optB88-vdW//r2SCAN+rVV10 predicts that bis(ethylcyclopentadienyl)ruthenium adsorbed on a full inhibitor layer of butyltrihydroxysilane (bound by Si(nBu)(OH)3 + H* → SiC4H11O2* + H2O; 2.8 per nm²), less one molecule per cell, on non-crystalline SiO₂ with 4.1 surface OH groups per square nanometer (1.45 nm² cell) (remark: not checked against measurements; one patch of a glass that a learned potential made; the slab has a lower form) has a ΔE_ads for the molecularly adsorbed state (negative = stable) of -1.38 eV.